According to DFT-PBEsol, Sn3GeTe4 [Pm-3m, #221] has a formation enthalpy of -0.2 eV per atom.

At the DFT-HSE06 level, Nb7Au [P4/mmm, #123] (remark: doubtful: it includes the strain energy of another functional's geometry) shows a formation enthalpy of -0.1 eV per atom.

At the MACE-MPA-0 (machine-learned potential) level, Ti3Ir [Fm-3m, #225] shows a formation enthalpy of -0.6 eV per atom.

At the DFT-r2SCAN level, Ag2SnSe2Te [Cmc21] shows a formation enthalpy of -0.2 eV per atom.

According to rVV10, Cr4Se5S3 [Cm, #8] has a formation enthalpy of -0.5 eV per atom.

According to DFT-PBEsol, Ca2PdH4 [I4/mmm, #139] has a formation enthalpy of -0.6 eV per atom.

According to DFT (LDA), Zn3SSe2 [Cmc21, #36] (remark: doubtful: it includes the strain energy of another functional's geometry) has a formation enthalpy of -0.7 eV per atom.

According to MS-PBEl, ZnGaAlSO3 [P1, #1] (remark: doubtful: it includes the strain energy of another functional's geometry) has a formation enthalpy of -1.7 eV per atom.

At the DFT-r2SCAN level, KSr2NSe [P4/mmm, #123] shows a formation enthalpy of -1.0 eV per atom.

According to RPA@r2SCAN, TaVMoRu [P4mm] has a formation enthalpy of -0.3 eV per atom.

According to MACE-MPA-0 (machine-learned potential), RbBaBi [P63/mmc, #194] has a formation enthalpy of -0.7 eV per atom.

According to DFT-r2SCAN, Cd2Zn2S3Se [Pmm2, #25] has a formation enthalpy of -0.9 eV per atom.

At the BEEF-vdW level, MnFeCo2Ni8 [Fmm2, #42] shows a formation enthalpy of 0.0 eV per atom.

According to r2SCAN+D3(BJ), CaAgTeI [R-3m] has a formation enthalpy of -1.3 eV per atom.

According to PET-MAD-S 1.6 (machine-learned potential), BaSrIn2 [P4/mmm] has a formation enthalpy of -0.6 eV per atom.

At the PBEsol+SOC level, Pb3CdSe2Te2 [R3m, #160] (remark: doubtful: it includes the strain energy of another functional's geometry) shows a formation enthalpy of -0.2 eV per atom.

At the N12 level, Sc3InAl2N6 [Pmmm, #47] shows a formation enthalpy of -1.0 eV per atom.

At the TM level, Mg4ZnO5 [Immm] shows a formation enthalpy of -2.6 eV per atom.

At the DFT-PBEsol level, NaInGa2S4 [I4/m, #87] shows a formation enthalpy of -0.7 eV per atom.

According to DFT-HSE06, LaTiZnGe2 [I-4m2] (remark: doubtful: it includes the strain energy of another functional's geometry) has a formation enthalpy of -0.7 eV per atom.

At the optB88-vdW level, SnAsS3 [R-3] shows a formation enthalpy of -0.3 eV per atom.

At the DFT (LDA) level, Rb2Ra2O3 [C2/m] shows a formation enthalpy of -2.0 eV per atom.

According to DFT (LDA), Sc4Ga2N [I4/mmm, #139] has a formation enthalpy of -1.1 eV per atom.

At the r2SCAN+D4 level, sodium antimonite [C2/c, #15] shows a formation enthalpy of -1.6 eV per atom.

According to MACE-MPA-0 (machine-learned potential), Zr2TiAg3Zn3In3 [Cmm2] has a formation enthalpy of -0.1 eV per atom.

According to DFT-r2SCAN, Cd2ZnSeTe2 [I-4m2] has a formation enthalpy of -0.6 eV per atom.

According to PET-OMAD-S (machine-learned potential), zinc-blende aluminum arsenide [F-43m, #216] has a formation enthalpy of -0.4 eV per atom. Experimentally, AlAs (F-43m) has a formation enthalpy of -120 kJ/mol.

According to DFT-HSE06, Hf2ZrTiN4 [Pmm2, #25] (remark: doubtful: it includes the strain energy of another functional's geometry) has a formation enthalpy of -1.8 eV per atom.

At the DFT-PBEsol level, C2Si3Ge5 [R3m] shows a formation enthalpy of 0.5 eV per atom.

At the MACE-MPA-0+D3(BJ) (machine-learned potential) level, InBPSb [R3m] shows a formation enthalpy of 0.1 eV per atom.

According to DFT-HSE06, Sc5In3N8 [Pmmm, #47] has a formation enthalpy of -1.2 eV per atom.

At the MS1 level, Li4MgN2 [R-3m, #166] shows a formation enthalpy of -0.4 eV per atom.